First-principles data

the (101) WPtAu surface [P4/nmm, tetragonal] (8.1 Å thick film) was studied in r²SCAN, where its density of states within about 0.2 eV of the Fermi level equals 0.605 states/eV per atom. Within DFT-LDA, the (110) half-Heusler ScNiSb surface (6.4 Å thick film) (remark: doubtful: it includes the strain energy of another functional's geometry) is found to have a surface energy of 1.82 J/m². V$_2$Pd$_5$ [C2/c, monoclinic] was studied in MEAM (force field), where its volume equals 14.5 Å³ per atom. Within HISS, the (010) Ca$_2$AlSi surface [Amm2, orthorhombic] (11.1 Å thick film) (remark: doubtful: the smearing may have much effect on the result) is found to have a work function of 3.39 eV. Within r²SCAN, substitutional aluminum on the silicon site (site 1 of 2) in CaLaAgSi$_3$ [Fmmm, orthorhombic] (1/12 substitution) is found to have a lattice constant a of 8.385 Å, a lattice constant b of 8.779 Å, a lattice constant c of 14.57 Å, a mean distance from the doped site to its 3 nearest neighbours of 2.439 Å and a change in volume per atom of 1.177 %. HfFeGe [I4/mmm, tetragonal] was studied in SevenNet-0 (machine-learned potential), where its lowest optical phonon at the zone centre (negative if imaginary) equals 81.74 cm⁻¹. Within GGA-PBEsol, Mn substituting for Pt in B20 PtAl [P213] (6.25% Mn) is found to have a lattice constant a of 4.869 Å, a mean distance from the doped site to its 7 nearest neighbours of 2.649 Å and a change in volume per atom of 0.039 %. Within GGA-PBEsol, ordered Sr$_{0.5}$Ca$_{1.5}$IrAuIn$_4$ [Cm, monoclinic] is found to have a volume of 22.9 Å³ per atom. A neutral platinum vacancy defect (site 3 of 3) in Pt$_3$In [C2/m, monoclinic] (periodic cell with 32 atoms) was studied in HISS, where its density of states within about 0.4 eV of the Fermi level equals 0.405 states/eV per atom. the (11-20) Fe$_2$PtNi surface [R-3m, rhombohedral] (7.8 Å thick film) was studied in GGA-PBEsol, where its density of states within about 0.2 eV of the Fermi level equals 0.956 states/eV per atom, its spin polarisation near the Fermi level equals -62.60 % and its largest spin moment on one atom equals 3.001 μB. Within GGA-PBEsol, YCu3Ga2 [P63/mmc] (remark: without LO-TO splitting) is found to have a top optical phonon of 248 cm⁻¹. A two-dimensional crystal of SrGe$_2$As$_2$ [R-3m, rhombohedral] (2 layers thick) was studied in r²SCAN+rVV10, where its electron affinity equals 3.94 eV. Within r²SCAN, the (110) NaCaP surface [F-43m, cubic] (4.7 Å thick film) is found to have an electron affinity of 2.19 eV. A fluorine atom occupying an oxygen lattice site (F_O) (site 3 of 3) in Ba2LaRuO6 [P-1, No. 2] (1 in every 24 substituted) was studied in HSE (remark: not the ground state), where its theoretical gap between filled and empty levels equals 1.081 eV, its net spin moment of the cell equals 11 μB and its largest spin moment on one atom equals 1.880 μB. Within GGA-PBEsol, S substituting for Se (next to 3 Ba, 2 Ca and 1 Sr) in Ba2SrCaSe4 [P2/m] (1 in 24) is found to have a substitution energy of -0.16 eV. Mg$_2$La$_4$Ir$_5$RhGa$_8$ [I-42m, tetragonal] was studied in r²SCAN, where its density equals 9.422 g/cm³, its mean distance to the nearest neighbour equals 2.690 Å, its lattice constant a equals 5.938 Å, its lattice constant c equals 22.25 Å, its mean distance from Ir to its 5 nearest neighbours equals 2.574 Å and its mean distance from Rh to its 5 nearest neighbours equals 2.709 Å. Substitutional iodine on the bromine site in a sheet of YFBr$_2$ (1/18 substitution) was studied in r²SCAN+rVV10, where its theoretical widest gap near the Fermi level equals 3.851 eV and its theoretical gap between filled and empty levels equals 3.851 eV. Within GGA-PBEsol, a neutral scandium vacancy defect (14-fold site) in Sc$_4$O [Pm-3m, cubic] (periodic cell with 35 atoms) is found to have a density of states within about 0.4 eV of the Fermi level of 1.350 states/eV per atom. Within BEEF-vdW, Sc$_{25}$Cd$_2$N$_{27}$ [Immm, orthorhombic] (near configuration) (remark: doubtful: it includes the strain energy of another functional's geometry) is found to have an interaction energy of the pair (negative for attraction) of 0.070 eV. Within HSE, the (100) surface of Ti2MoGe2 [P4/mbm] (13.2 Å film) is found to have a work function of 4.37 eV. Within DD-RSH-CAM, CaNi2F6 [C2/m] is found to have a theoretical band gap of 11.21 eV. Au$_5$Ag [Amm2, orthorhombic] was studied in r²SCAN, where its density of states within about 0.4 eV of the Fermi level equals 0.288 states/eV per atom. Within rev-vdW-DF2, the (110) Hf$_5$Pd$_3$ surface [P4/mmm, tetragonal] (11.4 Å thick film) (remark: doubtful: it includes the strain energy of another functional's geometry) is found to have a surface energy of 1.97 J/m². Within GGA-PBEsol, substitutional silicon on the selenium site in Bi$_2$O$_2$Se [I4/mmm, tetragonal] (1/5 substitution) (remark: doubtful: the moment doesn't fit the electron count, so bands are partly filled on this k-mesh) is found to have a net spin moment of the cell of 1.897 μB and a largest spin moment on one atom of 0.794 μB. The (100) surface of PdSeI2 [P-1] (12.3 Å film) was studied in r²SCAN, where its theoretical smallest direct gap equals 0.324 eV. Within r²SCAN, a neutral Zr interstitial in Ba3ZrTi2O9 [Amm2] (30-atom cell) is found to have a largest shift of a host atom of 1.025 Å. A neutral silver antisite on the calcium site in CaMg$_2$LaAg$_4$ [R-3m, rhombohedral] (32-atom simulation cell, with respect to the elemental phases) was studied in r²SCAN, where its defect formation energy equals 0.89 eV. Within GGA-PBEsol, substitutional zinc on the cobalt site (site 3 of 4) in Ta$_2$Nb$_2$RuCo$_7$ [C2/m, monoclinic] (1/21 substitution) is found to have a substitution energy of 0.32 eV. the (10-10) TiPo surface [P6$_3$/mmc, hexagonal] (9.7 Å thick film) was studied in r²SCAN, where its density of states within about 0.2 eV of the Fermi level equals 0.987 states/eV per atom. Within HSE12, a neutral zinc antisite on the cadmium site (next to 3 S and 1 Te) in ordered Cd$_{0.5}$Zn$_{0.5}$S$_{0.75}$Te$_{0.25}$ [Pm, monoclinic] (periodic cell with 32 atoms) is found to have a theoretical widest gap near the Fermi level of 1.939 eV and a theoretical gap between filled and empty levels of 1.939 eV. Within HSE, a neutral aluminum vacancy defect (site 2 of 2) in YAM (Y$_4$Al$_2$O$_9$) (60-atom simulation cell, with respect to the elemental phases) is found to have a defect formation energy of 12.62 eV. pyrite-type PtN$_2$ was studied in PBE0, where its theoretical widest gap near the Fermi level equals 3.140 eV and its theoretical gap between filled and empty levels equals 3.140 eV.